Simulation summary

Rb2KCrH6 (rubidium potassium chromium hydride) in Fm-3m, No. 225 was studied in DFT (r2SCAN), where its mean Bader basin volume V_Bader of Rb equals 27.8 Å^3, its mean Bader basin volume V_Bader of K equals 20.9 Å^3, its mean Bader basin volume V_Bader of Cr equals 11.4 Å^3 and its mean Bader basin volume V_Bader of H equals 12.4 Å^3.

Within DFT (r2SCAN), F5IRb2 in P-1, No. 2 is found to have a mean Bader basin volume V_Bader of Rb of 26.5 Å^3, a mean Bader basin volume V_Bader of I of 25.3 Å^3 and a mean Bader basin volume V_Bader of F of 18.1 Å^3.

Within DFT (r2SCAN), intermetallic CoRh3Pt12 in P4/mmm, No. 123 is found to have a mean Bader basin volume V_Bader of Co of 9.7 Å^3, a mean Bader basin volume V_Bader of Rh of 13.4 Å^3 and a mean Bader basin volume V_Bader of Pt of 15.6 Å^3.

LaAu2AlGe in P4/nmm was studied in DFT (r2SCAN), where its mean Bader basin volume V_Bader of La equals 22.2 Å^3, its mean Bader basin volume V_Bader of Au equals 27.6 Å^3, its mean Bader basin volume V_Bader of Al equals 8.8 Å^3 and its mean Bader basin volume V_Bader of Ge equals 17.9 Å^3.

Within DFT (r2SCAN), intermetallic Zr3Co2AuAl3 in P-62m, No. 189 is found to have a mean Bader basin volume V_Bader of Zr of 14.7 Å^3, a mean Bader basin volume V_Bader of Co of 20.6 Å^3, a mean Bader basin volume V_Bader of Au of 29.8 Å^3 and a mean Bader basin volume V_Bader of Al of 12.2 Å^3.

In in Fm-3m was studied in DFT (r2SCAN), where its mean Bader basin volume V_Bader of In equals 26.2 Å^3.

Within DFT (r2SCAN), ClEuO3Ti in C2/m, No. 12 is found to have a mean Bader basin volume V_Bader of Eu of 15.7 Å^3, a mean Bader basin volume V_Bader of Ti of 7.0 Å^3, a mean Bader basin volume V_Bader of O of 13.8 Å^3 and a mean Bader basin volume V_Bader of Cl of 28.1 Å^3.

Within DFT (r2SCAN), intermetallic Y2Mg3Cu2 in C2/m, No. 12 is found to have a mean Bader basin volume V_Bader of Y of 18.7 Å^3, a mean Bader basin volume V_Bader of Mg of 16.2 Å^3 and a mean Bader basin volume V_Bader of Cu of 33.5 Å^3.

Nb14RhGa in Cmmm was studied in DFT (r2SCAN), where its mean Bader basin volume V_Bader of Nb equals 17.3 Å^3, its mean Bader basin volume V_Bader of Rh equals 20.5 Å^3 and its mean Bader basin volume V_Bader of Ga equals 17.7 Å^3.

intermetallic Sr6Ca7 in R-3m, No. 166 was studied in DFT (r2SCAN), where its mean Bader basin volume V_Bader of Sr equals 41.0 Å^3 and its mean Bader basin volume V_Bader of Ca equals 51.6 Å^3.

Ba2ClCsS4Sn in I4/mcm, No. 140 was studied in r²SCAN+rVV10, where its mean Bader basin volume V_Bader of Cs equals 35.6 Å^3, its mean Bader basin volume V_Bader of Ba equals 26.2 Å^3, its mean Bader basin volume V_Bader of Sn equals 18.2 Å^3, its mean Bader basin volume V_Bader of S equals 33.1 Å^3 and its mean Bader basin volume V_Bader of Cl equals 30.8 Å^3.

Fr2RbYCl6 in Fm-3m was studied in r²SCAN+rVV10, where its mean Bader basin volume V_Bader of Fr equals 48.5 Å^3, its mean Bader basin volume V_Bader of Rb equals 25.2 Å^3, its mean Bader basin volume V_Bader of Y equals 13.5 Å^3 and its mean Bader basin volume V_Bader of Cl equals 37.4 Å^3.